Relaxed structures from a DFT study of atomic O adsorbed on Ru(10-15) precovered with 0.6 cymene per nm²

They can include metastable forms and reference structures, such as a clean host or a free molecule. Learned potentials proposed many of the starting structures, and made any amorphous part.

A slab (C10H14ORu100), relaxed in rev-vdW-DF2 with the first 50 atoms held:
125
Lattice="14.2115 0 0 -6.4626 11.9131 0 0 0 25" pbc="T T F"
Ru 7.378 0.919 6
Ru 6.086 3.301 6
Ru 4.793 5.684 6
Ru 3.501 8.067 6
Ru 2.208 10.449 6
Ru 0.273 0.148 6.134
Ru -1.02 2.53 6.134
Ru -2.312 4.913 6.134
Ru -3.605 7.296 6.134
Ru -4.897 9.678 6.134
Ru 4.793 1.058 6.803
Ru 3.501 3.441 6.803
Ru 2.208 5.824 6.803
Ru 0.916 8.206 6.803
Ru -0.377 10.589 6.803
Ru 11.899 0.287 6.937
Ru 10.607 2.67 6.937
Ru 9.314 5.053 6.937
Ru 8.022 7.435 6.937
Ru 6.729 9.818 6.937
Ru 2.208 1.198 7.607
Ru 0.916 3.581 7.607
Ru -0.377 5.963 7.607
Ru -1.669 8.346 7.607
Ru -2.962 10.729 7.607
Ru 9.314 0.427 7.741
Ru 8.022 2.81 7.741
Ru 6.729 5.192 7.741
Ru 5.437 7.575 7.741
Ru 4.144 9.957 7.741
Ru -0.377 1.338 8.411
Ru -1.669 3.72 8.411
Ru -2.962 6.103 8.411
Ru -4.254 8.485 8.411
Ru -5.547 10.868 8.411
Ru 6.729 0.567 8.544
Ru 5.437 2.949 8.544
Ru 4.144 5.332 8.544
Ru 2.852 7.714 8.544
Ru 1.559 10.097 8.544
Ru 11.25 1.477 9.214
Ru 9.957 3.86 9.214
Ru 8.665 6.242 9.214
Ru 7.372 8.625 9.214
Ru 6.08 11.008 9.214
Ru 4.144 0.706 9.348
Ru 2.852 3.089 9.348
Ru 1.559 5.471 9.348
Ru 0.267 7.854 9.348
Ru -1.026 10.237 9.348
Ru 8.676 1.624 10.011
Ru 7.38 3.999 10.006
Ru 6.087 6.383 10.009
Ru 4.794 8.771 10.012
Ru 3.504 11.158 10.013
Ru 1.569 0.846 10.122
Ru 0.278 3.23 10.105
Ru -1.022 5.616 10.12
Ru -2.311 7.993 10.117
Ru -3.602 10.382 10.122
Ru 6.08 1.762 10.797
Ru 4.79 4.144 10.794
Ru 3.486 6.51 10.816
Ru 2.189 8.906 10.812
Ru 0.914 11.289 10.789
Ru 13.169 0.986 10.932
Ru 11.881 3.355 10.932
Ru 10.584 5.751 10.951
Ru 9.312 8.132 10.955
Ru 8.006 10.5 10.951
Ru 0.884 6.647 11.594
Ru -1.691 11.421 11.649
Ru 10.587 1.119 11.75
Ru 3.473 1.889 11.653
Ru 9.294 3.501 11.738
Ru 2.186 4.276 11.663
Ru 8.006 5.872 11.708
Ru 6.695 8.27 11.713
Ru -0.385 9.029 11.659
Ru 5.414 10.644 11.739
Ru 0.872 2.019 12.331
Ru -0.417 4.398 12.32
Ru -1.699 6.757 12.325
Ru -2.956 9.192 12.322
Ru -4.305 11.571 12.33
Ru 4.144 8.424 12.444
Ru 7.97 1.249 12.47
Ru 6.681 3.617 12.47
Ru 5.389 6.009 12.483
Ru 2.81 10.775 12.478
Ru 12.582 2.202 13.085
Ru 11.32 4.556 13.081
Ru 7.404 11.77 13.08
Ru 5.486 1.428 13.235
Ru 4.193 3.816 13.23
Ru 9.983 6.948 13.159
Ru 8.69 9.353 13.158
Ru 0.335 10.971 13.226
Ru 2.93 6.129 13.305
Ru 1.572 8.654 13.304
H -2.006 9.58 14.277
O 2.077 7.296 14.528
H 6.506 5.962 14.656
H 5.778 7.545 15.108
C 9.113 6.685 15.194
C 7.939 7.495 15.176
C 8.051 8.908 15.236
C 6.602 6.849 15.319
C -3.802 7.301 15.31
H -1.067 7.566 15.3
C -3.68 8.722 15.292
C -4.862 9.527 15.279
H 9.002 5.62 15.41
C -2.316 9.374 15.353
H 7.161 9.491 15.486
H -2.932 11.48 15.482
H -2.953 6.696 15.62
H -4.792 10.575 15.562
C -1.219 8.469 15.912
H -0.26 9.009 15.916
C -2.316 10.749 16.027
H -1.289 11.146 16.044
H 6.48 6.467 16.348
H -1.444 8.164 16.947
H -2.675 10.683 17.066

A slab (C10H14ORu100), relaxed in rev-vdW-DF2 with the first 50 atoms held:
125
Lattice="14.2115 0 0 -6.4626 11.9131 0 0 0 25" pbc="T T F"
Ru 7.378 0.919 6
Ru 6.086 3.301 6
Ru 4.793 5.684 6
Ru 3.501 8.067 6
Ru 2.208 10.449 6
Ru 0.273 0.148 6.134
Ru -1.02 2.53 6.134
Ru -2.312 4.913 6.134
Ru -3.605 7.296 6.134
Ru -4.897 9.678 6.134
Ru 4.793 1.058 6.803
Ru 3.501 3.441 6.803
Ru 2.208 5.824 6.803
Ru 0.916 8.206 6.803
Ru -0.377 10.589 6.803
Ru 11.899 0.287 6.937
Ru 10.607 2.67 6.937
Ru 9.314 5.053 6.937
Ru 8.022 7.435 6.937
Ru 6.729 9.818 6.937
Ru 2.208 1.198 7.607
Ru 0.916 3.581 7.607
Ru -0.377 5.963 7.607
Ru -1.669 8.346 7.607
Ru -2.962 10.729 7.607
Ru 9.314 0.427 7.741
Ru 8.022 2.81 7.741
Ru 6.729 5.192 7.741
Ru 5.437 7.575 7.741
Ru 4.144 9.957 7.741
Ru -0.377 1.338 8.411
Ru -1.669 3.72 8.411
Ru -2.962 6.103 8.411
Ru -4.254 8.485 8.411
Ru -5.547 10.868 8.411
Ru 6.729 0.567 8.544
Ru 5.437 2.949 8.544
Ru 4.144 5.332 8.544
Ru 2.852 7.714 8.544
Ru 1.559 10.097 8.544
Ru 11.25 1.477 9.214
Ru 9.957 3.86 9.214
Ru 8.665 6.242 9.214
Ru 7.372 8.625 9.214
Ru 6.08 11.008 9.214
Ru 4.144 0.706 9.348
Ru 2.852 3.089 9.348
Ru 1.559 5.471 9.348
Ru 0.267 7.854 9.348
Ru -1.026 10.237 9.348
Ru 8.67 1.625 10.01
Ru 7.383 4.004 10.012
Ru 6.092 6.384 10.014
Ru 4.797 8.766 10.016
Ru 3.495 11.151 10.005
Ru 1.568 0.849 10.122
Ru 0.273 3.23 10.12
Ru -1.019 5.612 10.121
Ru -2.309 7.998 10.108
Ru -3.6 10.383 10.122
Ru 6.084 1.758 10.799
Ru 4.791 4.144 10.791
Ru 3.489 6.511 10.815
Ru 2.187 8.908 10.814
Ru 0.916 11.288 10.791
Ru 13.186 0.989 10.926
Ru 10.587 5.75 10.937
Ru 9.3 8.121 10.941
Ru 8.002 10.518 10.946
Ru 11.89 3.357 10.952
Ru 0.886 6.652 11.59
Ru -1.691 11.414 11.649
Ru 10.572 1.121 11.711
Ru 3.479 1.885 11.652
Ru 9.295 3.498 11.732
Ru 2.183 4.28 11.661
Ru 8.003 5.878 11.747
Ru 6.705 8.264 11.737
Ru -0.393 9.033 11.666
Ru 5.41 10.627 11.717
Ru 0.916 2.038 12.321
Ru -0.413 4.43 12.32
Ru -1.71 6.792 12.32
Ru -3.001 9.161 12.33
Ru -4.264 11.537 12.323
Ru 4.146 8.419 12.447
Ru 7.97 1.244 12.472
Ru 6.681 3.619 12.474
Ru 5.39 6.01 12.481
Ru 2.802 10.767 12.479
Ru 11.295 4.613 13.091
Ru 9.996 6.972 13.086
Ru 8.731 9.328 13.088
Ru 7.419 11.729 13.145
Ru 5.483 1.434 13.237
Ru 12.581 2.201 13.153
Ru 4.195 3.821 13.23
Ru 0.324 10.966 13.23
Ru 2.938 6.124 13.307
Ru 1.573 8.645 13.306
O 2.07 7.283 14.525
H 10.656 0.466 14.718
C 11.725 0.667 14.836
C 6.147 11.44 14.943
H -2.22 4.746 15.024
H 5.703 10.443 15.009
C 0.24 1.065 15.129
C -0.671 2.208 15.181
H 1.308 1.264 15.265
C 12.126 1.975 15.255
H 10.182 2.82 15.304
C 7.52 11.642 15.308
H -0.25 3.172 15.473
H 8.121 9.561 15.458
H -4.771 10.751 15.749
C 11.106 2.89 15.908
C 8.369 10.554 15.898
C 11.538 4.353 15.978
H 10.698 5.003 16.254
H -1.865 4.506 16.712
H 8.186 10.456 16.984
H 10.41 1.339 17.289
C 10.785 2.372 17.322
H 10.017 3 17.797
H 11.686 2.391 17.956

A slab (C10H14ORu100), relaxed in rev-vdW-DF2 with the first 50 atoms held:
125
Lattice="14.2115 0 0 -6.4626 11.9131 0 0 0 25" pbc="T T F"
Ru 7.378 0.919 6
Ru 6.086 3.301 6
Ru 4.793 5.684 6
Ru 3.501 8.067 6
Ru 2.208 10.449 6
Ru 0.273 0.148 6.134
Ru -1.02 2.53 6.134
Ru -2.312 4.913 6.134
Ru -3.605 7.296 6.134
Ru -4.897 9.678 6.134
Ru 4.793 1.058 6.803
Ru 3.501 3.441 6.803
Ru 2.208 5.824 6.803
Ru 0.916 8.206 6.803
Ru -0.377 10.589 6.803
Ru 11.899 0.287 6.937
Ru 10.607 2.67 6.937
Ru 9.314 5.053 6.937
Ru 8.022 7.435 6.937
Ru 6.729 9.818 6.937
Ru 2.208 1.198 7.607
Ru 0.916 3.581 7.607
Ru -0.377 5.963 7.607
Ru -1.669 8.346 7.607
Ru -2.962 10.729 7.607
Ru 9.314 0.427 7.741
Ru 8.022 2.81 7.741
Ru 6.729 5.192 7.741
Ru 5.437 7.575 7.741
Ru 4.144 9.957 7.741
Ru -0.377 1.338 8.411
Ru -1.669 3.72 8.411
Ru -2.962 6.103 8.411
Ru -4.254 8.485 8.411
Ru -5.547 10.868 8.411
Ru 6.729 0.567 8.544
Ru 5.437 2.949 8.544
Ru 4.144 5.332 8.544
Ru 2.852 7.714 8.544
Ru 1.559 10.097 8.544
Ru 11.25 1.477 9.214
Ru 9.957 3.86 9.214
Ru 8.665 6.242 9.214
Ru 7.372 8.625 9.214
Ru 6.08 11.008 9.214
Ru 4.144 0.706 9.348
Ru 2.852 3.089 9.348
Ru 1.559 5.471 9.348
Ru 0.267 7.854 9.348
Ru -1.026 10.237 9.348
Ru 8.67 1.621 10.006
Ru 7.379 4.005 10.007
Ru 6.093 6.387 10.013
Ru 4.8 8.771 10.018
Ru 3.5 11.152 10.009
Ru 1.568 0.852 10.123
Ru 0.275 3.225 10.117
Ru -1.022 5.613 10.122
Ru -2.311 7.994 10.119
Ru -3.598 10.381 10.11
Ru 6.079 1.758 10.799
Ru 4.794 4.143 10.79
Ru 3.486 6.51 10.814
Ru 2.187 8.91 10.812
Ru 0.915 11.289 10.793
Ru 10.592 5.736 10.949
Ru 9.294 8.129 10.931
Ru 8.003 10.502 10.932
Ru 13.169 0.99 10.953
Ru 11.894 3.37 10.951
Ru 0.886 6.65 11.589
Ru 10.591 1.111 11.71
Ru 3.477 1.885 11.653
Ru 9.286 3.506 11.709
Ru 2.191 4.279 11.656
Ru 8.006 5.88 11.737
Ru -0.398 9.032 11.665
Ru 5.411 10.647 11.74
Ru -1.692 11.418 11.653
Ru 6.703 8.262 11.754
Ru 0.889 1.994 12.333
Ru -0.373 4.427 12.313
Ru -1.722 6.803 12.328
Ru -3.008 9.17 12.33
Ru -4.289 11.544 12.326
Ru 4.147 8.421 12.449
Ru 7.97 1.243 12.474
Ru 6.677 3.626 12.468
Ru 5.393 6.011 12.478
Ru 2.807 10.77 12.478
Ru 9.989 7 13.08
Ru 8.705 9.347 13.085
Ru 7.442 11.699 13.081
Ru 5.48 1.438 13.237
Ru 12.573 2.185 13.164
Ru 4.196 3.826 13.228
Ru 11.291 4.59 13.154
Ru 0.321 10.957 13.229
Ru 2.949 6.136 13.304
Ru 1.568 8.648 13.303
O 2.083 7.294 14.53
H 0.648 4.93 14.584
H 8.959 1.393 14.696
H 1.465 2.534 14.839
H 8.358 3.038 15.099
C 11.609 1.906 15.164
C 10.51 2.82 15.171
C -2.111 4.709 15.227
H 11.398 0.848 15.335
C 9.126 2.288 15.332
C -1.262 2.396 15.345
C -1.004 3.788 15.298
C 10.749 4.217 15.254
C 0.395 4.34 15.499
H 9.926 4.874 15.546
H -1.928 5.752 15.484
H -0.477 1.71 15.661
C 1.469 3.269 15.665
H 2.465 3.742 15.667
H 8.982 1.948 16.374
H -0.179 6.217 16.508
H 1.355 2.722 16.616
C 0.45 5.333 16.675
H 1.48 5.692 16.8
H 0.13 4.843 17.608

A slab (C10H14ORu100), relaxed in rev-vdW-DF2 with the first 50 atoms held:
125
Lattice="14.2115 0 0 -6.4626 11.9131 0 0 0 25" pbc="T T F"
Ru 7.378 0.919 6
Ru 6.086 3.301 6
Ru 4.793 5.684 6
Ru 3.501 8.067 6
Ru 2.208 10.449 6
Ru 0.273 0.148 6.134
Ru -1.02 2.53 6.134
Ru -2.312 4.913 6.134
Ru -3.605 7.296 6.134
Ru -4.897 9.678 6.134
Ru 4.793 1.058 6.803
Ru 3.501 3.441 6.803
Ru 2.208 5.824 6.803
Ru 0.916 8.206 6.803
Ru -0.377 10.589 6.803
Ru 11.899 0.287 6.937
Ru 10.607 2.67 6.937
Ru 9.314 5.053 6.937
Ru 8.022 7.435 6.937
Ru 6.729 9.818 6.937
Ru 2.208 1.198 7.607
Ru 0.916 3.581 7.607
Ru -0.377 5.963 7.607
Ru -1.669 8.346 7.607
Ru -2.962 10.729 7.607
Ru 9.314 0.427 7.741
Ru 8.022 2.81 7.741
Ru 6.729 5.192 7.741
Ru 5.437 7.575 7.741
Ru 4.144 9.957 7.741
Ru -0.377 1.338 8.411
Ru -1.669 3.72 8.411
Ru -2.962 6.103 8.411
Ru -4.254 8.485 8.411
Ru -5.547 10.868 8.411
Ru 6.729 0.567 8.544
Ru 5.437 2.949 8.544
Ru 4.144 5.332 8.544
Ru 2.852 7.714 8.544
Ru 1.559 10.097 8.544
Ru 11.25 1.477 9.214
Ru 9.957 3.86 9.214
Ru 8.665 6.242 9.214
Ru 7.372 8.625 9.214
Ru 6.08 11.008 9.214
Ru 4.144 0.706 9.348
Ru 2.852 3.089 9.348
Ru 1.559 5.471 9.348
Ru 0.267 7.854 9.348
Ru -1.026 10.237 9.348
Ru 8.67 1.625 10.01
Ru 7.383 4.005 10.012
Ru 6.091 6.384 10.014
Ru 4.797 8.767 10.016
Ru 3.496 11.151 10.005
Ru 1.57 0.849 10.123
Ru 0.273 3.23 10.116
Ru -1.018 5.613 10.122
Ru -2.311 7.998 10.108
Ru -3.6 10.381 10.122
Ru 6.084 1.757 10.799
Ru 4.79 4.144 10.792
Ru 3.489 6.512 10.815
Ru 2.187 8.908 10.814
Ru 0.917 11.287 10.791
Ru 13.189 0.988 10.923
Ru 11.887 3.357 10.943
Ru 10.587 5.744 10.941
Ru 9.3 8.122 10.941
Ru 8.001 10.519 10.944
Ru 0.887 6.652 11.591
Ru 10.574 1.12 11.713
Ru 3.481 1.886 11.652
Ru 9.296 3.498 11.733
Ru 2.182 4.281 11.662
Ru 8.001 5.881 11.748
Ru 6.706 8.265 11.736
Ru -0.394 9.032 11.667
Ru 5.41 10.629 11.722
Ru -1.69 11.414 11.65
Ru 0.92 2.042 12.318
Ru -0.424 4.435 12.321
Ru -1.713 6.785 12.325
Ru -3.003 9.157 12.332
Ru -4.26 11.535 12.321
Ru 4.147 8.421 12.447
Ru 7.971 1.244 12.473
Ru 6.681 3.62 12.473
Ru 5.391 6.011 12.481
Ru 2.805 10.769 12.48
Ru 12.582 2.205 13.138
Ru 11.286 4.609 13.089
Ru 9.998 6.962 13.092
Ru 8.723 9.327 13.09
Ru 7.425 11.74 13.141
Ru 5.484 1.435 13.237
Ru 4.196 3.821 13.23
Ru 0.324 10.967 13.23
Ru 2.938 6.124 13.306
Ru 1.573 8.646 13.305
O 2.071 7.284 14.524
H 10.726 0.51 14.841
C 11.794 0.727 14.919
C 6.243 11.515 14.997
C 0.321 1.167 15.079
C -0.604 2.294 15.13
H 5.812 10.516 15.097
H -3.8 11.408 15.094
H 1.386 1.398 15.166
H 8.469 9.743 15.204
C 12.201 2.052 15.26
C 7.633 11.738 15.3
H 10.216 2.885 15.444
H -0.193 3.275 15.378
H 11.541 4.104 15.511
C 11.24 3.072 15.8
C -5.698 10.647 15.891
C -4.233 11.047 16.042
H -3.636 10.179 16.357
H -4.12 11.834 16.804
H 11.228 3.057 16.905
H 6.906 9.793 17.12
C 7.936 10.16 17.229
H 8.552 9.344 17.634
H 7.931 10.985 17.958

A slab (C10H14Ru100), relaxed in rev-vdW-DF2 with the first 50 atoms held:
124
Lattice="14.2115 0 0 -6.4626 11.9131 0 0 0 25" pbc="T T F"
Ru 7.378 0.919 6
Ru 6.086 3.301 6
Ru 4.793 5.684 6
Ru 3.501 8.067 6
Ru 2.208 10.449 6
Ru 0.273 0.148 6.134
Ru -1.02 2.53 6.134
Ru -2.312 4.913 6.134
Ru -3.605 7.296 6.134
Ru -4.897 9.678 6.134
Ru 4.793 1.058 6.803
Ru 3.501 3.441 6.803
Ru 2.208 5.824 6.803
Ru 0.916 8.206 6.803
Ru -0.377 10.589 6.803
Ru 11.899 0.287 6.937
Ru 10.607 2.67 6.937
Ru 9.314 5.053 6.937
Ru 8.022 7.435 6.937
Ru 6.729 9.818 6.937
Ru 2.208 1.198 7.607
Ru 0.916 3.581 7.607
Ru -0.377 5.963 7.607
Ru -1.669 8.346 7.607
Ru -2.962 10.729 7.607
Ru 9.314 0.427 7.741
Ru 8.022 2.81 7.741
Ru 6.729 5.192 7.741
Ru 5.437 7.575 7.741
Ru 4.144 9.957 7.741
Ru -0.377 1.338 8.411
Ru -1.669 3.72 8.411
Ru -2.962 6.103 8.411
Ru -4.254 8.485 8.411
Ru -5.547 10.868 8.411
Ru 6.729 0.567 8.544
Ru 5.437 2.949 8.544
Ru 4.144 5.332 8.544
Ru 2.852 7.714 8.544
Ru 1.559 10.097 8.544
Ru 11.25 1.477 9.214
Ru 9.957 3.86 9.214
Ru 8.665 6.242 9.214
Ru 7.372 8.625 9.214
Ru 6.08 11.008 9.214
Ru 4.144 0.706 9.348
Ru 2.852 3.089 9.348
Ru 1.559 5.471 9.348
Ru 0.267 7.854 9.348
Ru -1.026 10.237 9.348
Ru 8.67 1.624 10.011
Ru 7.383 4.006 10.013
Ru 6.09 6.388 10.012
Ru 4.796 8.766 10.011
Ru 3.497 11.148 10.004
Ru 1.569 0.849 10.122
Ru 0.276 3.235 10.121
Ru -1.014 5.615 10.123
Ru -2.308 7.999 10.113
Ru -3.599 10.382 10.122
Ru 6.083 1.756 10.797
Ru 4.786 4.14 10.797
Ru 3.495 6.525 10.797
Ru 2.201 8.907 10.797
Ru 0.91 11.287 10.797
Ru 13.184 0.983 10.925
Ru 11.886 3.355 10.947
Ru 10.586 5.744 10.943
Ru 9.295 8.123 10.943
Ru 8.002 10.52 10.945
Ru 3.479 1.885 11.649
Ru 2.183 4.271 11.648
Ru 0.891 6.655 11.649
Ru -1.692 11.414 11.649
Ru 10.572 1.116 11.714
Ru 9.295 3.498 11.735
Ru 6.71 8.266 11.733
Ru -0.402 9.034 11.652
Ru 5.413 10.633 11.717
Ru 7.998 5.88 11.751
Ru 0.914 2.042 12.316
Ru -0.418 4.435 12.328
Ru -1.712 6.789 12.331
Ru -3.001 9.158 12.331
Ru -4.258 11.535 12.323
Ru 7.969 1.239 12.473
Ru 6.677 3.622 12.473
Ru 5.384 6.007 12.474
Ru 4.091 8.39 12.472
Ru 2.795 10.767 12.472
Ru 12.582 2.202 13.143
Ru 11.286 4.611 13.093
Ru 9.998 6.962 13.093
Ru 8.72 9.328 13.092
Ru 7.428 11.741 13.143
Ru 5.481 1.433 13.235
Ru 4.193 3.814 13.237
Ru 2.9 6.194 13.234
Ru 1.611 8.579 13.237
Ru 0.316 10.967 13.237
H 10.659 0.624 14.818
C 11.738 0.784 14.89
C 6.128 11.522 14.942
H 5.64 10.545 14.992
C 0.291 1.055 15.107
C -0.574 2.234 15.136
H 1.362 1.225 15.237
H 8.276 9.628 15.166
C 12.22 2.074 15.267
H -3.921 11.201 15.268
C 7.515 11.654 15.305
H -0.112 3.192 15.384
H 10.284 3.008 15.472
H 11.673 4.155 15.538
C 11.319 3.139 15.822
C 8.309 10.499 15.897
C -4.437 10.829 16.168
H -3.904 9.924 16.494
H 11.31 3.115 16.927
H 6.591 9.645 16.965
H -4.35 11.584 16.966
C 7.621 9.968 17.164
H 8.179 9.11 17.566
H 7.594 10.755 17.933
